DFT results

* Cs2K4I5Br [Amm2], +1.8% shear strain between [001] and [010]: r2SCAN conduction-band effective mass 0.37 mₑ
* CdTe: GLLB-SC conduction-band effective mass 0.08 mₑ [observed: electron mass = 0.1 m_e (zincblende)]
* C₁₈H₁₂N₂S₂ [C2]: PBEsol+D3 conduction-band effective mass 2.87 mₑ
* zircon-type LaVO₄, +2% [100] uniaxial strain: r2SCAN conduction-band effective mass 1.25 mₑ
* CsRb₂CdF₅ [Immm], under biaxial strain of -2.25% in the (100) plane: PBEsol conduction-band effective mass 0.49 mₑ
* Ti₃SnO₈ [P2]: GFN1-xTB (tight binding) conduction-band effective mass 2.52 mₑ
* LaAgSeSO₈ [P3m1]: PBEsol conduction-band effective mass 0.62 mₑ
* arsenopyrite-type IrN₂, +1% [010] uniaxial strain: MS1 conduction-band effective mass 1.48 mₑ
* Sr₄Hf₃O₁₀ [I4/mmm], +1% biaxial strain in (110), no Poisson relaxation: PBEsol conduction-band effective mass 0.49 mₑ
* KClF6 [R-3m], +0.8% biaxial strain in the (11-20) plane: BLYP+D3 (remark: doubtful) conduction-band effective mass 1.49 mₑ
* MgZnSiO₄ [Cm]: AM05 conduction-band effective mass 0.35 mₑ
* Cd₂SSe [P3m1], [11-20], [1-100] shear strain component = +1.12%: LDA conduction-band effective mass 0.07 mₑ
* BaTeCl [C2/m]: HSE06 conduction-band effective mass 1.18 mₑ
* B₇NP₆ [I-4m2], under biaxial strain of +1.5% in the (001) plane: r2SCAN conduction-band effective mass 0.34 mₑ
* H₆SeSBr₂ [R3m], +1% biaxial strain in (0001), no Poisson relaxation: r²SCAN+D3(BJ) (remark: doubtful: it relaxed to a cell whose proportions differ from the given one's by over 8%) conduction-band effective mass 0.53 mₑ
* AgZnNbO₄ [I-4]: LDA conduction-band effective mass 0.64 mₑ